{"formula": "GeC", "case": "nanosheet, parallel-stacked bilayer with C in the hollow position", "xc": "rev-vdW-DF2", "calculated band gap [eV]": 1.6}
{"formula": "Bi2Se2Te", "case": "nanosheet, 180°-twisted bilayer, Se-on-Se stacking", "xc": "HSE06@PBE", "calculated band gap [eV]": 1.5}
{"formula": "MgZnSi2N4", "sg": "P3m1", "case": "1 + 1 superlattice", "xc": "HSE06@PBE", "calculated band gap [eV]": 2.3}
{"formula": "TiCrN2", "sg": "P4/nmm, #129", "case": "2:2 superlattice", "xc": "DFT-PBE", "remark": "not the ground state", "calculated band gap [eV]": 0.0}
{"formula": "CoPtNi", "sg": "Imm2", "xc": "DFT-PBEsol", "calculated band gap [eV]": 0.0}
{"formula": "half-Heusler TiPtGe", "sg": "F-43m", "xc": "GW (G0W0@PBE)", "calculated band gap [eV]": 1.3}
{"formula": "LaYAl2O6", "sg": "R32, #155", "case": "1:1 superlattice", "xc": "GW (G0W0@PBE)", "calculated band gap [eV]": 6.9}
{"formula": "Cd2PCl", "case": "nanosheet, 180°-twisted bilayer, Cd-on-Cd stacking", "xc": "DFT-HSE06", "calculated band gap [eV]": 0.3}
{"formula": "AlVSe2S2", "sg": "P2/m", "case": "2 + 2 superlattice", "xc": "DFT (LDA)", "calculated band gap [eV]": 0.0}
{"formula": "ordered Si0.5Ge0.5O2", "sg": "Pmma, #51", "case": "2:2 superlattice", "xc": "PBEsol+D3(BJ)", "calculated band gap [eV]": 4.2}
{"formula": "chalcopyrite ZnSnAs2", "sg": "I-42d", "xc": "PBE+D3", "calculated band gap [eV]": 0.0, "expt.": "band gap = 0.7 eV"}
{"formula": "CdSeO4", "sg": "Cmcm, #63", "xc": "PBE0@PBE", "calculated band gap [eV]": 4.2}
{"formula": "NbSSe", "case": "nanosheet", "xc": "rSCAN", "calculated band gap [eV]": 0.0}
{"formula": "ZrSnSe2S2", "sg": "P3m1, #156", "case": "2:2 superlattice", "xc": "DFT (LDA)", "calculated band gap [eV]": 0.4}
{"formula": "Ru2IrNi", "sg": "I4/mmm, #139", "xc": "DFT-PBE", "calculated band gap [eV]": 0.0}
{"formula": "hcp Co", "sg": "P63/mmc", "xc": "DFT-PBE", "calculated band gap [eV]": 0.0, "expt.": "band gap = 0 eV (a metal, no gap)"}
{"formula": "ordered ZrGe0.5Si0.5O4", "sg": "I-4, #82", "xc": "DFT-PBEsol", "calculated band gap [eV]": 4.1}
{"formula": "TaNbCN", "sg": "Pm, #6", "xc": "LAK", "calculated band gap [eV]": 0.0}
{"formula": "ordered Mg0.5Cd0.5Se", "sg": "P3m1, #156", "xc": "GLLB-SC", "calculated band gap [eV]": 2.6}
{"formula": "SrTiO3", "sg": "P4mm, #99", "xc": "revTPSS", "calculated band gap [eV]": 1.9, "expt.": "SrTiO3 (cubic perovskite, Pm-3m): band gap = 3.2 eV"}
{"formula": "Ta2SiS2", "case": "nanosheet", "xc": "PBE+D3(BJ)", "calculated band gap [eV]": 0.0}
{"formula": "WSSe", "case": "sheet, two layers, turned 180°, S over W", "xc": "DFT (LDA)", "calculated band gap [eV]": 1.0}
{"formula": "Li3PSe2S2", "sg": "P-42m", "case": "2 + 2 superlattice", "xc": "HSE06@PBE", "calculated band gap [eV]": 2.9}
{"formula": "Bi2S3", "case": "nanosheet, 180°-twisted bilayer, S-on-S stacking", "xc": "r2SCAN+D4", "calculated band gap [eV]": 1.3}
{"formula": "Ta2CN", "sg": "P-6m2", "case": "1 + 1 superlattice", "xc": "RPBE", "calculated band gap [eV]": 0.0}
{"formula": "Ag2MnCoO4", "sg": "P-3m1, #164", "case": "1:1 superlattice", "xc": "PBE+U", "remark": "doubtful: the run may have ended in a false, metastable or unconverged electronic or spin state", "calculated band gap [eV]": 0.0}
{"formula": "CoPtGeSi", "sg": "P4mm, #99", "xc": "PW91", "calculated band gap [eV]": 0.0}
{"formula": "GaBiSb2Se6", "sg": "P1", "case": "2 + 2 superlattice", "xc": "HSE06@PBE", "calculated band gap [eV]": 1.3}
{"formula": "rocksalt SrSe", "sg": "Fm-3m, #225", "xc": "DFT (LDA)", "calculated band gap [eV]": 2.4, "expt.": "band gap = 3.81 eV (NaCl type, single crystal, 2 K, indirect, X conduction band to Gamma valence band)"}
{"formula": "PdBrCl", "sg": "P2/c", "case": "2 + 2 superlattice", "xc": "PBE+rVV10L", "calculated band gap [eV]": 0.4}
{"formula": "clausthalite (PbSe)", "xc": "GW (G0W0@PBE)", "calculated band gap [eV]": 0.7, "expt.": "band gap = 0.26 eV (rocksalt, direct)"}
{"formula": "ordered In0.5Al0.5As", "sg": "P3m1, #156", "xc": "PBEsol0", "calculated band gap [eV]": 1.8}